{"formula": "clean Cu(111) surface", "case": "Ge atom (in F3Ge; bonded to 3 F, and to Cu of the surface) of reacted GeF4 (split into F3Ge (on Cu) and F (on Cu)), at a coverage of 1.14/nm²", "xc": "PBEsol ΔSCF on r2SCAN+rVV10 geometries", "remark": "not checked against measurements; a 3p hole stands in for the 3d one; other products may be lower", "core-level Ge 3d5/2 binding-energy shift (relative to Ge bonded to 4 F in gaseous GeF4, after adding the adsorbate-free surface's work function) [eV]": -5.59}